DFT results

According to r²SCAN, an O vacancy holding one H (charge -1; with two electrons trapped on metals) in a-InGaZnO4 (low density, 4.75 g/cc) (remark: not checked against measurements; a learned potential made the glass; without the cell's charged background, about 0.2 eV higher per unit of positive charge; with the core hole its sign may differ; some sites may ionize in a larger cell; some sites aren't minima in HSE06; some sites include a lasting rearrangement of the glass; most sites are probably less stable than at charge +1) has an initial-state ΔEB(O 1s) (mean for the defect's O neighbors within 4 Å, referenced to the same atoms in the defect-free cell, averaged over 24 sites) of -0.13 eV, an initial-state O 1s binding energy shift (averaged over O atoms within 4 Å of the defect, relative to the same atoms in the defect-free structure, minimum of 24 sites) of -0.39 eV and an initial-state O 1s ⟨EB(with defect) − EB(without defect)⟩ over the same O atoms within 4 Å of the defect (maximum of 24 sites) of 0.17 eV.